Relaxed structures from a DFT study of Ga on Al's site next to S on N's site in AlN (P63mc)

They can include metastable forms, forms that only their symmetry keeps from distorting, and reference structures, such as a clean host or a free molecule. Many lattices were held, and may come from another functional. Learned potentials proposed many of the starting structures, and made any amorphous part.

A supercell with the defect (79 Al, 1 Ga, 79 N and 1 S atoms, net moment 1 μB), relaxed in HSE06:
160
Lattice="-12.4285 0 0 6.2142 -5.3817 9.9579 -1.5536 13.4542 0" pbc="T T T"
Al -12.445 1.819 0.002
Al -9.296 1.764 0.018
Al -3.133 1.836 0.001
Al -7.762 4.481 0.003
Al -9.312 7.157 0.003
Al -4.66 9.873 0.001
Al -9.343 12.588 0.017
Al -6.254 12.564 0.001
Al -1.54 9.62 0.09
Al -3.314 12.691 0.096
Ga -11.957 12.827 0.191
N -7.747 -0.909 1.936
N -4.657 -0.897 1.901
N -1.583 -0.882 1.945
N -9.319 1.814 1.937
N -6.215 1.785 1.894
N -3.108 1.797 1.903
N 0.001 1.791 1.909
N -10.878 4.481 1.899
N -7.762 4.49 1.911
N -4.658 4.479 1.891
N -1.554 4.483 1.899
N -9.32 7.17 1.909
N -6.211 7.176 1.903
N -3.106 7.169 1.89
N 0.002 7.17 1.896
N -1.556 9.83 1.941
N -10.88 9.87 1.896
N -7.766 9.868 1.893
N -4.652 9.872 1.898
N -10.88 -0.898 2.083
Al -10.871 0.92 2.548
Al -7.772 0.892 2.496
Al -4.662 0.896 2.492
Al -1.553 0.917 2.524
Al -9.323 3.597 2.49
Al -6.21 3.577 2.473
Al -3.105 3.589 2.489
Al 0 3.589 2.493
Al -10.879 6.269 2.481
Al -7.764 6.28 2.488
Al -4.656 6.268 2.471
Al -1.551 6.274 2.485
Al -9.321 8.976 2.471
Al -6.214 8.978 2.469
Al -3.123 8.952 2.509
Al 0.019 8.957 2.514
Al -1.572 11.65 2.511
Al -10.854 11.654 2.543
Al -7.757 11.658 2.499
Al -4.679 11.657 2.518
N -9.31 -1.802 4.43
N -6.205 -1.792 4.396
N -3.11 -1.792 4.402
N -0.019 -1.803 4.408
N -7.767 0.897 4.4
N -4.656 0.892 4.393
N -1.551 0.902 4.413
N 1.548 0.915 4.435
N -9.331 3.59 4.388
N -6.205 3.572 4.366
N -3.1 3.583 4.385
N -0.002 3.591 4.396
N -7.764 6.28 4.412
N -4.644 6.267 4.361
N -1.55 6.276 4.381
N 1.541 6.274 4.377
N -9.326 8.98 4.365
N -6.21 8.987 4.361
N -3.11 8.964 4.391
N 0.006 8.965 4.401
Al -7.762 4.449 4.927
Al -9.351 7.194 4.924
Al -6.175 7.197 4.912
Al -7.758 -0.898 4.989
Al -4.659 -0.9 4.994
Al -1.559 -0.897 4.997
Al 1.547 -0.899 4.97
Al -9.317 1.797 4.988
Al -6.209 1.783 4.977
Al -3.109 1.794 4.989
Al -0.004 1.804 5.004
Al -4.658 4.472 4.956
Al -1.555 4.486 4.983
Al 1.551 4.486 4.981
Al -3.1 7.17 4.968
Al -0.006 7.171 4.983
Al -7.771 9.869 4.96
Al -4.657 9.871 4.977
Al -1.554 9.862 4.981
Al 1.556 9.864 4.994
N -6.23 -3.587 6.85
N -7.76 4.453 6.822
N -4.663 4.462 6.845
N -9.345 7.192 6.82
N -6.171 7.198 6.795
N -3.095 -3.584 6.859
N 0.011 -3.585 6.87
N 3.105 -3.589 6.886
N -7.764 -0.898 6.886
N -4.656 -0.908 6.891
N -1.555 -0.896 6.892
N 1.55 -0.895 6.876
N -6.208 1.78 6.877
N -3.107 1.789 6.885
N -0.004 1.803 6.897
N 3.111 1.794 6.888
N -1.556 4.488 6.885
N 1.558 4.49 6.886
N -3.097 7.178 6.851
N -0.003 7.174 6.88
Al -7.75 6.287 7.121
Al -4.643 6.262 7.421
Al -6.216 8.989 7.428
Al -3.095 8.972 7.45
Al -6.214 -1.801 7.471
Al -3.101 -1.806 7.487
Al 0.001 -1.795 7.466
Al 3.104 -1.789 7.458
Al -7.764 0.892 7.467
Al -4.654 0.885 7.471
Al -1.554 0.895 7.478
Al 1.551 0.896 7.461
Al -6.206 3.573 7.452
Al -3.109 3.584 7.47
Al -0.002 3.596 7.477
Al 3.112 3.586 7.458
Al -1.563 6.285 7.478
Al 1.551 6.287 7.46
Al -0.002 8.97 7.469
Al 3.105 8.977 7.46
N -1.505 -4.461 9.33
N -4.691 -4.328 9.283
N -4.543 6.167 9.274
N 1.56 -4.479 9.371
N 4.624 -4.436 9.367
N -6.229 -1.775 9.371
N -3.086 -1.8 9.385
N 0.006 -1.788 9.369
N 3.098 -1.771 9.362
N -4.643 0.87 9.371
N -1.546 0.892 9.377
N 1.541 0.895 9.364
N 4.658 0.896 9.37
N -6.193 3.523 9.36
N -3.094 3.556 9.371
N 0.003 3.597 9.376
N 3.093 3.556 9.365
S -7.67 6.335 9.365
N -1.563 6.289 9.375
N 1.518 6.29 9.366
Al 0.01 -3.58 9.949
Al 3.089 1.761 9.949
Al -4.647 4.452 9.949
Al -4.649 -0.924 9.955
Al 1.546 -0.892 9.95
Al 4.655 -0.893 9.956
Al -6.191 1.741 9.955
Al -0.004 1.799 9.954
Al -1.562 4.495 9.951
